## SiCl2F* on Si-terminated PtSi(011) (setting with b < a < c)
rev-vdW-DF2 results
total net Bader charge summed over the adsorbate atoms: -0.19 e
work-function difference between the surface with and without the adsorbate, one adsorbate per 1.58 nm²: 0.21 eV
highest harmonic vibrational frequency of the adsorbate: 849 1/cm

## the gas-phase dissociation VOF2⁺ → VOF + F⁺
ωB97M-V//ωB97X-D3(BJ) results
remark: not checked against measurements
energy change on dissociation at 0 K: 12.39 eV

## CH3⁺ + C2H5 + 2e⁻ fragmentation channel of gas-phase C3H8 under electron impact, parent molecule: propane
PBE0-D3(BJ)//ωB97X-D3(BJ) results
thermochemical onset at 0 K: 13.65 eV

## 2,2,6,6-tetramethyl-3,5-heptanedione (enol) adsorbed on 4H-SiC(0001), with one OH on each top Si atom, coverage 0.56 × 10¹⁴ cm⁻², molecular state
HSE06-D3//r²SCAN+rVV10 results
remark: not checked against measurements; an idealized termination
binding energy to the surface (negative if bound): -0.72 eV

## bare W(110), reaction [C2H5O]* + HfI4 → I* + [C2H5O]HfI3 at a full inhibitor layer of ethanol (bound by EtOH → C2H5O* + ½ H2; 6.7 per nm²), less one molecule per cell,, 1.48 nm² cell, gas at 10 Pa
transition-state theory on rev-vdW-DF2//r²SCAN+rVV10 results
remark: not checked against measurements; a lower path may exist; from a constrained structure, not a true saddle; the reference layer relaxed to a lower form; the separated products may be too high; the top may be a constrained point on the way into the layer; with estimated vibrations
base-10 logarithm of the per-site net rate in s⁻¹ at 150 °C, assuming no competing reactions: -20.1
base-10 logarithm of the per-site net rate in s⁻¹ at 250 °C, assuming no competing reactions: -16.5
base-10 logarithm of the per-site net rate in s⁻¹ at 350 °C, assuming no competing reactions: -14.0

## the gas-phase dissociative electron attachment e⁻ + Zn(OEt) → Zn + OEt⁻
ωB97M-V//ωB97X-D3(BJ) results
remark: not checked against measurements
thermochemical onset at 0 K: -0.48 eV

## Si(110) surface with all other surface sites capped by H, reaction AsH3(g) → AsH2* + H* (dissociative adsorption; AsH2 goes to the Si atom and H to the Ge atom) at two bonded surface atoms (bare Si and bare Ge), 1.25 nm² supercell
rev-vdW-DF2//r²SCAN+rVV10 results
remark: r2SCAN+rVV10 missed its lab check on barriers
activation barrier relative to the adsorbed state: 0.55 eV
transition state energy with respect to the isolated reactants: -0.09 eV
reverse reaction barrier: 1.73 eV

## pristine (001) facet of C54-type TiSi2, surface Ti atom (bonded to 8 Si, and to Cl of the adsorbate; level with the adsorbate-free surface's top heavy atom; one of 3 alike) beside reacted SiHCl3 (split into Cl2HSi (on Si and Ti) and Cl (on Ti)), 0.64 nm⁻² coverage
r²SCAN on r²SCAN+rVV10 geometries results
remark: the thin slab distorts; the surface is metastable, as it has a lower form; other products may be lower
Ti Bader charge (ground state): 1.28 e
QTAIM charge of Ti in the presence of the core hole, including the hole's charge: 0.88 e
CLS_max − CLS_min for Ti 2p3/2 over like atoms (initial state): 0.24 eV

## SiO2 (amorphous, low density), one NH3 molecule, at one cell's limiting aperture, a ring window of 8 Si and 8 O atoms, centered 2.74 Å from the closest atom of the undeformed glass, nearest contact H–O 2.21 Å
r²SCAN on r²SCAN+rVV10 geometries results
remark: not checked against measurements; the glass is a bond-switching model; the top is approximate, as no saddle converged
activation energy of permeability (peak of the lowest-barrier path across the glass, gas-phase reference): 0.03 eV
activation energy for diffusion, from the most stable site to the top of the easiest path through the glass: 0.52 eV

## MoP (P-6m2), free-standing 0.8 nm thick (0001) film, 5 atomic layers, both faces P-terminated, 300 K, current along [11-20]
PBEsol on rescaled r²SCAN geometries results
remark: not checked against measurements
ballistic conductance per unit width for a Fermi level shift of -0.2 eV: 11.1 G₀/nm
ballistic conductance per unit width for a Fermi level shift of -0.1 eV: 11.0 G₀/nm
ballistic conductance per unit width for a Fermi level shift of +0.1 eV: 5.67 G₀/nm
ballistic conductance per unit width for a Fermi level shift of +0.2 eV: 3.72 G₀/nm

## polar orthorhombic (Pca21) Hf0.5Zr0.5O2 with Ce on 6.25% of the cation sites, (001) epitaxial film, -1% biaxial strain, alloy modeled by one Hf15Zr15Ce2O64 SQS
r²SCAN+rVV10 results
mean net Bader charge of Ce: 2.41 e
mean net Bader charge of Hf: 2.73 e
mean net Bader charge of Zr: 2.69 e
mean net Bader charge of O: -1.34 e

## polar o-Hf0.5Zr0.5O2 co-doped with cation-site La (6.25%) and anion-site F (3.12%), zero stress, single Hf15Zr15La2O62F2 SQS, single domain, axis 1 ∥ long axis, axis 3 ∥ P (fluorite reference)
r²SCAN results
remark: not checked against measurements
stiffness coefficient C44: 84 GPa
stiffness coefficient C55: 75 GPa
stiffness coefficient C66: 112 GPa

## bare Ir(111) surface, Cl atom (bonded to Ti) of intact adsorbed TiCl4, 0.98 nm⁻² coverage
r²SCAN ΔSCF on r²SCAN+rVV10 geometries results
remark: its lab check passed, but had no case like this
Cl 2p3/2 binding energy (referenced to the Fermi level, calibrated to one measured line): 197.75 eV

## HfO2/nitrided-SiO2 gate stack on Si(001), Si atom (bonded to 4 O at 1.60 to 1.64 Å; 2.4 Å into the amorphous SiO2 from the SiO2/HfO2 interface nearest the channel's lower face) in a stack
PBEsol ΔSCF on HSE06 geometries results
remark: atoms' shifts narrowly missed their lab check; one small model of the interface; the frozen core made Si's shifts 12% too large in test molecules; includes this model's interface dipole
Si 2p binding energy shift relative to the average inside the Si layer: 3.15 eV
Si 2p BE shift due to initial-state effects, relative to the average BE inside the Si: 1.08 eV
final-state term of ΔEB(Si 2p) relative to the mean line in the Si interior: 2.07 eV

## NH3* → NH2* + H* on Mo(110) already carrying 3.6 × 10¹⁴ Br adatoms/cm², supercell area of 1.12 nm²
harmonic transition-state theory on RPBE//rev-vdW-DF2 results
log10 k_fwd (s⁻¹) at 200 °C: 4.9
log10 k_fwd (s⁻¹) at 300 °C: 6.2
log10 k_fwd (s⁻¹) at 400 °C: 7.1
300 °C reverse rate constant per site at unit coverages, log10(k/s⁻¹): 0.4

## an isolated pair of neutral Ar and Sb atoms, lowest electronic state found, spin-unrestricted
scalar-relativistic Hartree-Fock results
remark: unlike r2SCAN's
net number of unpaired electrons at 0.45 Å: 3
net number of unpaired electrons at 2.4 Å: 3

## gas-phase reaction InH2(NEt2) → InH(NEt2) + H
a collision-limit estimate on ωB97M-V//PBE0-D3(BJ) results
remark: not checked against measurements
log10 of an upper bound on the high-pressure rate constant in s⁻¹ at 200 °C: -16.8
log10 of an upper bound on the high-pressure rate constant in s⁻¹ at 300 °C: -10.9
log10 of an upper bound on the high-pressure rate constant in s⁻¹ at 400 °C: -6.8

## low-density non-crystalline InGaZnO4 (mass density 5.24 g/cm³), In atom (bonded to 5 O; 3.16 Å from the defect) at an O vacancy holding one H (charge +1; as H on metal; the missing O was bonded to 1 In, 1 Ga and 1 Zn; nearest metals Zn at 1.9 Å, In at 2.2 Å, Zn at 2.7 Å, Ga at 2.9 Å and In at 3.2 Å)
LAK on r²SCAN geometries results
remark: such values missed their lab check, which had only other elements; a learned potential made the glass
¹¹⁵In quadrupolar coupling constant C_Q: 160 MHz

## SiHCl2 on Ni-terminated delta-Ni2Si(100) (axes b < a < c)
r²SCAN+rVV10//rev-vdW-DF2 results
remark: the same calculation in rev-vdW-DF2 missed its lab check
formation energy taking HCl(g), SiH4(g) and H2(g) as reference states: -3.76 eV

## surface dissociation step AlCl2F* + * → AlClF* + Cl* on Al/Rh-terminated RhAl(110)
harmonic transition-state theory on rev-vdW-DF2 results
remark: this method missed its lab check on barriers; the saddle has no imaginary mode on a rigid slab
log10 k_fwd (s⁻¹) at 200 °C: 11.9
log10 k_fwd (s⁻¹) at 300 °C: 12.1
log10 k_fwd (s⁻¹) at 400 °C: 12.3
300 °C reverse rate constant per site at unit coverages, log10(k/s⁻¹): 10.7
log10 of the reaction probability per gas-surface collision at 300 °C: 0.0

## MoOF4···cyclo[OSiH2OSiH2OSiH2] reactant complex leading to MoO(OSiH2OSiH2OSiH2F)F3 in the gas phase, singlet; second reactant: a molecular model of a siloxane ring of three Si; surface modeled: silica
ωB97M-V//ωB97X-D3(BJ) results
remark: not checked against measurements
enthalpy relative to the separated reactants at 298 K: -55.8 kJ mol⁻¹

## H-terminated Si(111) with one H per top-layer Si atom, reaction Si-H* + Hf(NEtMe)4 → Si-Hf(NEtMe)3* + HNEtMe (ligand exchange on a hydrogen-ended surface), 1.15 nm² supercell
transition-state theory on HSE06-D3(BJ)//r²SCAN+rVV10 with a ωB97M-V cluster correction results
remark: not checked against measurements; crowded by its periodic images; the products lie above the transition state
log10 of the surface reaction rate constant in s⁻¹, starting from the adsorbed state, at 100 °C: 1.9
log10 of the surface reaction rate constant in s⁻¹, starting from the adsorbed state, at 200 °C: 4.2
log10 of the surface reaction rate constant in s⁻¹, starting from the adsorbed state, at 300 °C: 5.7
log10 of the surface reaction rate constant in s⁻¹, starting from the adsorbed state, at 400 °C: 6.8

## a-InGaZnO (In:Ga:Zn = 5:1:6), O atom (neighbours Zn at 1.95 Å (which has 4 O), Zn at 1.96 Å (4 O), Zn at 1.98 Å (4 O), In at 2.30 Å (5 O)), quenched structure 4, no defects, broadening of 1 eV, energy axis shifted so the ZnO peak matches experiment
r²SCAN with a full core hole results
remark: such values missed their lab check; a learned potential made the glass
oxygen K-edge XAS onset (0.25 Mb cross-section threshold): 532.10 eV
centroid energy of the O K-edge absorption spectrum between 528 and 548 eV: 538.34 eV
E_peak (O K-edge XAS, peak 1 of 2): 535.3 eV
E_peak (O K-edge XAS, 2nd of 2 peaks): 545.1 eV

## ZrO2(001) in the monoclinic phase, hydroxylated with 7.5 bridge-site OH per nm², etch step *Zr + *OH + HF(g) → *Zr-F + H2O(g) (HF turning OH into H2O), 1.07 nm² supercell
transition-state theory on ωB97M-V//r²SCAN+rVV10 results
remark: not checked against measurements; the products lie above the transition state
common logarithm of the reaction frequency per free site in s⁻¹ at 600 °C, gas supplied at 1 Torr: 4.3

## Cl at the Σ9 (111)/(-1-15)[1-10] asymmetric tilt grain boundary in fcc Cu, one solute atom per 1.00 nm²
GGA-PBEsol results
remark: the same calculation in r2SCAN missed its lab check
solute segregation energy to the lowest-energy site from a substitutional site in bulk Cu (negative if bound): -0.60 eV

## amorphous In-Ga oxide (In:Ga = 3:1), O atom (bonded to 2 In and 1 Ga; 3.82 Å from the defect) at an O vacancy holding one H (charge +1; as H on metal; the missing O was bonded to 1 In and 2 Ga; nearest metals Ga at 2.1 Å, In at 2.3 Å, Ga at 2.7 Å, Ga at 3.3 Å and In at 3.5 Å)
LAK on r²SCAN geometries results
remark: such values missed their lab check; a learned potential made the glass
C_Q(¹⁷O): 5.39 MHz

## bare Al(111) surface, C atom (bonded to H and 2 C; one of 3 alike) of intact adsorbed pyridine, 0.91 nm⁻² coverage
r²SCAN on r²SCAN+rVV10 geometries results
remark: a charge-transfer final state, so the main line may lie higher
QTAIM charge of C in the presence of the core hole, including the hole's charge: -1.26 e
increase in the adsorbate's Bader electron population with the core hole (an overestimate of the charge transfer): 0.98

## Al3Ni (Pnma), jump of one host Al atom into a neighboring Al vacancy, 4c → 8d migration on the Al sublattice, jump length 2.78 Å, Δr = (0.16, 0.19, 0.45) in reduced coordinates
GGA-PBEsol results
remark: not checked against measurements
forward hop barrier: 0.50 eV
backward hop barrier: 0.52 eV

## a-InGaZnO (In:Ga:Zn = 4:2:3), Ga atom (bonded to 4 O at 1.79 to 1.94 Å), no defects, quench #6
r²SCAN results
remark: such values missed their lab check; a learned potential made the glass; the sign means little, as η is near 1
⁷¹Ga QCC (C_Q): 26.2 MHz
electric field gradient asymmetry parameter: 0.99

## LiAuSn (P63/mmc), r2SCAN structure
LAK + Boltzmann transport with a constant mean free path results
remark: the same calculation in r2SCAN missed its lab check
single-band carrier concentration at 295 K from the absolute value of the mean RH: 3.15 ×10²² cm⁻³
μH(295 K) per nm of mean free path: 1.47 cm² V⁻¹ s⁻¹

## CaNiGe (P4/nmm), cell and coordinates from the r²SCAN meta-GGA
r²SCAN + SOC + Boltzmann transport with a constant mean free path results
remark: the same calculation in r2SCAN missed its lab check; so anisotropic that a polycrystal's value can lie far from the mean
ordinary Hall effect (OHE) coefficient in a weak a-axis magnetic field at 295 K (negative for electrons): 1.01 ×10⁻¹⁰ m³/C
weak-field ordinary Hall constant at 295 K for a c-axis field (positive if hole-like): 1.09 ×10⁻¹⁰ m³/C
directional mean of the ordinary Hall coefficient for ωcτ ≪ 1 at 295 K (RH < 0 for electrons): 1.04 ×10⁻¹⁰ m³/C

## monolayer NbOCl2 (NbOI2 type), at -2% strain along the halogen-bridged axis with the other axis held, relaxed from a polar start
DFT-LDA results
remark: not checked against measurements
VBM relative to the vacuum level above: -6.045 eV
vacuum-aligned CBM (top-side vacuum reference): -5.450 eV